First-principles data

D019 V3Sn (P63/mmc), at 4 GPa | DFT (PBEsol) | computed E_g 0.00 eV; vs experimental value: V3Sn (A15, Pm-3n) at ambient pressure: band gap 0 eV (a metal, no gap)